With r2SCAN ΔSCF on HSE06 geometries, we obtain for a Si atom (bonded to 1 H at 1.49 Å, 2 Si at 2.35 to 2.36 Å and 1 Ge at 2.40 Å; bonded to the added H; 1.5 Å into the Si0.75Ge0.25 from the Si0.75Ge0.25/SiO2 interface at the channel's upper face) at a Si vacancy with added H (charge 0; spin moment 1 μB; 2.7 Å into the Si0.75Ge0.25 from the Si0.75Ge0.25/SiO2 interface at the channel's upper face) in a stack of Si₀.₇₅Ge₀.₂₅(001) channel strained to Si with HfO₂/SiO₂ as gate dielectric (remark: atoms' shifts narrowly missed their lab check; one small model of the interface; the alloy is an ordered stand-in; the mean of any spin-split line; the frozen core made Si's shifts 12% too large in test molecules) a change in the same atom's Si 2p binding energy on introducing the defect of -0.05 eV.
With PBEsol on HSE06 geometries, we obtain for Al on Zr's site next to W on Hf's site in HfZrO4 (Pc) (polar orthorhombic phase, Hf and Zr in alternate (001) planes, charge -3, spin 1, about C1 symmetry, nucleus: W with 6 O at 2.09 to 2.26 Å and 1 Zr at 2.77 Å, part of the defect and with the most spin) (remark: transition-metal guests' couplings missed their lab check; much of the isotropic part may be the PAW potential's error; the PAW potential made test molecules' isotropic parts too large; the orbital term is left out, and may be large; the isotropic part lacks core polarization) an isotropic component of the ¹⁸³W hyperfine interaction of -99.0 MHz.
Calculations on N on O's site next to interstitial H in hexagonal La2O3 (P-3m1) (charge +1, spin 1/2, on the O site with 6 La at a mean 2.73 Å, about C1 symmetry) with HSE (remark: this charge is never the stable one) yield a spin population summed over all H atoms of 0.06 electrons, a spin population summed over all La atoms of 0.03 electrons, a spin population summed over all N atoms of 0.80 electrons and a spin population summed over all O atoms of 0.12 electrons.
With RPBE on r2SCAN geometries, we obtain for Ta-for-Ti substitution in amorphous TiB₂ (site-averaged) (remark: not checked against measurements; a learned potential made the glass; sites were chosen for an easy hop of the host's atom) a dopant–vacancy pair binding energy, adjacent Ti vacancy, positive if attractive of 0.06 eV, a migration barrier into a neighboring Ti vacancy of 2.21 eV and a relative activation energy for vacancy hopping vs Ti (barrier difference less binding) of 0.49 eV.
Calculations on an H that isn't a hydroxyl's at interstitial H (charge 0; with a neutral H atom or a hole on O) in amorphous Ga-Zn mixed oxide with a molar Ga-to-Zn ratio of 5:1 with LAK on r2SCAN geometries (remark: a learned potential made the glass; such forms are almost never the stable ones) yield an A_iso(¹H) (avg. of 6 sites) of 1161 MHz, a ¹H isotropic hyperfine coupling a_iso (lowest of 6 sites) of 1071 MHz, a ¹H Fermi contact hyperfine coupling (highest of 6 sites) of 1260 MHz and a ¹H isotropic hyperfine coupling (A_iso) scatter (1σ, N = 6 sites) of 63 MHz.
Calculations on the conversion of surface-bound Zn(C₂H₅)₂Cl and WO₂Cl into surface-bound WO₂(C₂H₅)Cl and Zn(C₂H₅)Cl on W(110) with harmonic transition-state theory on rev-vdW-DF2 (remark: this method missed its lab check on barriers; a bond is so stretched that an adsorbate may be little more than its pieces; the barrier may be far too high, as the path may not begin at the reactant's lowest pose; the path may not begin at the reactant's pose; only an estimate, as no saddle converged; a reactant or product has no intact minimum) yield a base-10 logarithm of the per-site forward rate constant in s⁻¹ at 200 °C and unit coverages of 9.6, a base-10 logarithm of the per-site forward rate constant in s⁻¹ at 300 °C and unit coverages of 10.1 and a base-10 logarithm of the per-site forward rate constant in s⁻¹ at 400 °C and unit coverages of 10.5.
With PBEsol ΔSCF on r2SCAN+rVV10 geometries, we obtain for an N atom (bonded to 2 C and Hf; one of 2 alike) of intact adsorbed HfCp(NMe2)3 on GaAs(110) (clean surface) (coverage 0.74 × 10¹⁴ cm⁻²) (remark: its lab check passed, but had no case like this) a binding energy E_b of the nitrogen 1s level with respect to the vacuum level of the surface without adsorbates (calibrated to one measured line) of 403.32 eV.
With PBEsol + non-self-consistent spin-orbit coupling on rescaled r2SCAN geometries, we obtain for an unsupported nanowire of diameter 0.83 nm with its axis along [100], made of Ta₂Si (I4/mcm) (21-atom Ta₁₄Si₇ repeat unit, axial transport at 300 K) (remark: not checked against measurements; functionals differ widely on its moments) a ballistic conductance of 1.93 G₀, a ballistic conductance per unit area of 0.277 ×10¹⁵ S/m², a bulk-normalized ballistic conductance per area of 1.08 and a conductivity ratio σ/σ_bulk assuming equal, constant relaxation times of 0.607.
With r²SCAN, we obtain for substitutional oxygen on the nitrogen site next to a boron monovacancy in h-BN (P6₃/mmc) (at the measured lattice, charge -1, C2v symmetry, atom: the defect's O, with 2 B as neighbours) a largest wavenumber from the one-atom partial Hessian (rest of the lattice frozen) of 985 cm^-1, a second-highest vibrational wavenumber from the single-atom partial Hessian (all other atoms frozen) of 689 cm^-1 and a single-atom vibrational frequency in the softest direction with all other atoms frozen of 272 cm^-1.
Calculations on the recoil ejection of HfF from the surface of HF-modified monoclinic HfO₂(1̄11) (3.1 HF/nm², starting from the bare surface) (25.49 eV center-of-mass recoil of HfF along the outward normal, with its Hf atom 2.23 Å below the highest atom and 5 Hf-O bonds to the substrate, cell area 1.31 nm², T = 0 K, one trajectory) with r2SCAN molecular dynamics yield a ΔPE at 10.3 fs of 1.51 eV, a ΔPE at 22.3 fs of 3.85 eV, a ΔPE at 32.8 fs of 5.91 eV, a ΔPE at 46.3 fs of 9.30 eV, a ΔPE at 61.3 fs of 10.55 eV and a ΔPE at 77.8 fs of 11.70 eV.
With GGA-PBEsol, we obtain for LiF (Fm3̄m) (under [111] uniaxial tensile stress) a true axial stress σ_t under 15% tensile strain of 19.5 GPa.
With r2SCAN+rVV10, we obtain for the band of the Ru-F stretch of F bonded to Ru and W (mixed with the skeletal bend at W bonded to five F and three Ru; one mode per cell) at the reacting site before the step WF5* → WF4* + F* (earlier: WF6 dissociates at its bond to F) on bare Ru(0001) surface (in-plane cell area of 1.0 nm²) a mean bond distance of the stretching bonds of 2.255 angstrom, a bond-parallel Cartesian force constant k_∥ between the two bonded atoms of 2.2 eV/Å² and an assigned motion's contribution to the vibrational band of 71 %.
Calculations on substitutional rhodium on the zirconium site in polar orthorhombic ZrO₂ with HSE (remark: less sure for a partly filled d or f shell; an unsure finite-size correction; the host's gap may be too narrow) yield a (−3/−5) transition level above the valence band of 4.76 eV and a (−3/−5) transition level below the conduction band of 0.77 eV.
Calculations on a C atom (bonded to 2 H, and to 2 Si and Ti of the surface) of intact adsorbed CH2 on pristine C54 TiSi₂(001) (coverage 0.64 × 10¹⁴ cm⁻²) with r2SCAN ΔSCF on r2SCAN+rVV10 geometries (remark: not checked against measurements; the thin slab distorts; the surface is metastable, as it has a lower form) yield a XPS chemical shift of C 1s vs. C bonded to 4 H in CH₄(g) (adsorbate-free surface work function added) of -2.70 eV, a carbon 1s chemical shift (initial-state part, relative to carbon bonded to 4 H in CH₄ vapour, after adding the work function of the surface without adsorbates) of 1.54 eV and a final-state (FS) term of the C 1s CLS (ref. C bound to 4 H in CH₄ gas, adsorbate-free surface WF added) of -4.24 eV.
Calculations on the loss of one H atom from adsorbed CH₃CH(CH₃)OH to the Rh(111) surface, leaving CH₃C(CH₃)OH* and H*, at a chlorine precoverage of 6.0 atoms per nm² (in-plane cell area 1.01 nm²) with rev-vdW-DF2 (remark: this method missed its lab check on clean surfaces' barriers; the barrier may be too high, as the path starts above the reactants' lowest state; the barrier may be too low, as DFT didn't follow the whole path) yield a forward activation barrier from the adsorbed reactant of 1.02 eV.
Calculations on a Zn atom (bonded to 4 O at 1.92 to 2.06 Å) in amorphous Ga-Zn mixed oxide with a molar Ga-to-Zn ratio of 1:5 (defect-free quenched configuration #3) with HSE06 on r2SCAN geometries (remark: such values missed their lab check; a learned potential made the glass) yield a ⁶⁷Zn C_Q of -22.8 MHz.
With r²SCAN, we obtain for vacancy-mediated migration of tantalum in AuAl₂ (Fm3̄m) (substituting for Al, as a complex with a vacant Al site) a QTAIM charge of Ta in the ground-state configuration of 0.53 e, a local magnetic moment on Ta in the most stable configuration of 0 μ_B, a relaxation volume in the lowest-energy state of 0.7 Å3, a shortest Ta-Al distance in the lowest-energy state of 2.72 angstrom and a shortest Ta-Au distance in the lowest-energy state of 2.98 angstrom.
With HSE06 on r2SCAN geometries, we obtain for an O atom (neighbours Zn at 1.90 Å (which has 4 O), Zn at 1.96 Å (4 O), Zn at 1.98 Å (3 O), Zn at 2.01 Å (4 O); H at 2.27 Å; 2.27 Å from the defect) at interstitial H (charge -1; as H on metal; nearest metals Zn at 1.6 Å, Zn at 1.7 Å, Zn at 2.4 Å, Zn at 2.5 Å and In at 3.1 Å) in amorphous In-Zn mixed oxide with a molar In-to-Zn ratio of 1:5 (remark: such values missed their lab check; a learned potential made the glass; usually not the lowest form at this charge) a ¹⁷O C_Q of 1.38 MHz and an electric field gradient asymmetry parameter of 0.64.
Calculations on the reaction O-InMe2* + O3 → O-InMe(CH2-OOOH)* (oxidant's insertion; following O-H* + InMe3 → O-InMe2* + CH4; the grafted In is bonded to one O and one OH of the surface) on hydroxylated bixbyite In2O3(111), with 3.4 bridging OH per nm² (1.78 nm² cell) with transition-state theory on r2SCAN+rVV10 (remark: not checked against measurements; a higher saddle may lie on the way; a lower path may exist; one determinant describes ozone poorly) yield a log10 of the surface reaction rate constant in s⁻¹, starting from the adsorbed state, at 300 °C of 7.2 and a log10 of the surface reaction rate constant in s⁻¹, starting from the adsorbed state, at 400 °C of 8.2.
Calculations on *SiF₃CH₃ → *CH₃ + *SiF₃ on the Si-terminated (110) facet of Mo₅Si₃ with harmonic transition-state theory on r2SCAN+rVV10//rev-vdW-DF2 (remark: the same calculation in rev-vdW-DF2 missed its lab check on barriers) yield a base-10 logarithm of the forward reaction rate constant in s⁻¹ at 200 °C of -7.3, a base-10 logarithm of the forward reaction rate constant in s⁻¹ at 300 °C of -4.1, a base-10 logarithm of the forward reaction rate constant in s⁻¹ at 400 °C of -1.8, a log10 of the reverse reaction rate per site in s⁻¹ at unit coverages and 300 °C of -6.8 and a log10 of the reaction probability per incident gas molecule at 300 °C of -16.8.
With GGA-PBEsol, we obtain for (Dy, F) co-doped rutile TiO₂ with 1 Dy replacing Ti and 1 F replacing O in 16 formula units (lowest-energy config. found, stress = 0, SG Cm) (remark: not checked against measurements; the rutile cell can't hold a distortion that may lower it) a lowest zone-center optical phonon frequency of the 48-atom cell without LO-TO splitting of 28 cm^-1 and a highest optical phonon frequency at q = 0 (48-atom cell, no non-analytical correction) of 804 cm^-1.
With BEEF-vdW + harmonic transition-state theory on rescaled rev-vdW-DF2 geometries and vibrations, we obtain for inward diffusion of H at hexagonal MoSi₂(101̄1) terminated by Si (9.8 H atoms per nm² adsorbed (7 per cell), weakest-bound atom only, from the most stable surface site to the most stable site no deeper than 2.15 Å, remaining H left on the surface, over-the-barrier only) (remark: not checked against measurements) a decadic logarithm of the 200 °C rate coefficient in s⁻¹ of -0.9, a decadic logarithm of the 300 °C rate coefficient in s⁻¹ of 1.5 and a decadic logarithm of the 400 °C rate coefficient in s⁻¹ of 3.2.
Calculations on vacancy-mediated migration of silver in Mo₂C (Pbcn) (on the Mo site, paired with a V_Mo, axes a < c < b, rich limits from the pure elements or spontaneous vacancy formation, competing phases ignored) with r²SCAN (remark: this method missed its lab check; diffusion in real samples may be far faster) yield a Q with thermal equilibrium vacancies (Mo-rich limit) of 5.05 eV and a Q with thermal equilibrium vacancies (C-rich limit) of 4.79 eV.
Calculations on gaseous TiF2(NMe2)2 (name: bis(dimethylamido)difluorotitanium) with G0W0@ωB97X-D3(BJ)//ωB97X-D3(BJ) (remark: not checked against measurements) yield a binding energy of occupied level 13, counted from the highest, with levels of like energy grouped of 15.4 eV, a binding energy of occupied level 14, counted from the highest, with levels of like energy grouped of 15.7 eV, a binding energy of occupied level 15, counted from the highest, with levels of like energy grouped of 15.8 eV, a binding energy of occupied level 16, counted from the highest, with levels of like energy grouped of 16.2 eV, a binding energy of occupied level 17, counted from the highest, with levels of like energy grouped of 20.2 eV and a binding energy of occupied level 18, counted from the highest, with levels of like energy grouped of 23.2 eV.
Calculations on substitutional boron on the gallium site next to substitutional phosphorus on the nitrogen site in GaN (q = +1, S = 1/2, approximate Cs symmetry) with PBEsol on HSE06 geometries (remark: this charge is never the stable one) yield a spin population summed over all B atoms of 0.04 electrons, a spin population summed over all Ga atoms of 0.06 electrons, a spin population summed over all N atoms of 0.64 electrons and a spin population summed over all P atoms of 0.25 electrons.
Calculations on a B atom (bonded to 4 H, and to Si of the surface) of intact adsorbed BH3 on Si(111):H with a single H on every topmost Si atom (coverage 0.87 × 10¹⁴ cm⁻²) with PBEsol ΔSCF on r2SCAN+rVV10 geometries (remark: not checked against measurements) yield a B 1s chemical shift referenced to the boron atom bonded to 3 H in the free BH₃ molecule of -5.08 eV.
With r²SCAN, we obtain for an In atom (bonded to 5 O and 1 H; to 5 O without the defect; 1.88 Å from the defect) at interstitial H (charge -1; as H on metal; nearest metals Zn at 1.9 Å, In at 1.9 Å, Zn at 2.1 Å, Zn at 2.2 Å and In at 3.4 Å) in amorphous In-Ga-Zn oxide (In:Ga:Zn = 2:1:3) (remark: such values missed their lab check, which had only other elements; a learned potential made the glass; usually not the lowest form at this charge; includes a lasting rearrangement of the glass) a ¹¹⁵In nuclear quadrupole coupling constant (C_Q) of 234 MHz and an electric field gradient asymmetry parameter of 0.66.
Calculations on polar orthorhombic (Pca21) Hf0.5Zr0.5O2 with Lu on 6.25% of the cation sites and compensating vacancies on 1.56% of the O sites ((001) film at +2% biaxial strain, one quasi-random Hf15Zr15Lu2O63 cell, lowest unconstrained path found for polarization reversal in 32 formula units) with r2SCAN+rVV10 (remark: not checked against measurements; the path passes a structure below both polar states) yield a polarisation switching barrier of 12.7 meV per formula unit.
Calculations on a regular O atom (as a self-trapping site) near the interface of amorphous Al2O3 on amorphous InGa3Zn2O8 (site in the amorphous Al₂O₃ film, 1.9 Å off interface 2, CN = 2 (Al)) with HISS (remark: one site in one model; shallow levels aren't counted) yield a q(E_F = E_VBM), a-InGa₃Zn₂O₈ of 2 e and a most stable charge state when E_F lies at the CBM of a-InGa₃Zn₂O₈ of 0.00 e.
Calculations on TiI4 adsorbed on Al-terminated γ-TiAl(110) precovered with 6.6 C2H5 per nm² (1.37 nm² cell) with optB88-vdW//rev-vdW-DF2 (remark: the same calculation in rev-vdW-DF2 missed its lab check on clean surfaces; the surface itself rearranges; the program warned about an electronic state; may include a further rebuilding of the surface; it binds differently on the clean surface) yield a change in E_ads with respect to the pristine surface (positive = less strongly bound) of 0.25 eV.
Calculations on substitutional palladium on the gallium site in β-Ga₂O₃ (C2/m) (charge -1, spin 1, on the Ga site with 6 O at a mean 2.00 Å, about Cs symmetry, nucleus: O with 2 Ga at 1.79 Å and 1 Pd at 2.12 Å, 2.12 Å from the atom with the most spin) with r2SCAN on HSE06 geometries (remark: in a test radical the isotropic part was over 25% off the all-electron value) yield an isotropic ¹⁷O HFCC of -49.8 MHz and an A_dip(¹⁷O) (A∥ = A_iso + 2A_dip) of -6.14 MHz.
With harmonic transition-state theory on rev-vdW-DF2, we obtain for the reaction CoCp(CO)2* → Co(CO)2* + (Cp)* on Co/Si-terminated CoSi(100) precovered with 14.1 Si per nm² (in-plane cell area 1.56 nm²) (remark: this method missed its lab check on clean surfaces' barriers; the barrier may be too high, as the path starts above the reactants' lowest state; the surface itself rearranges; DFT didn't follow the whole path; may be too fast, as any rise to the separated fragments isn't counted) a log10 of the reaction probability per incident gas molecule at 300 °C of -0.1.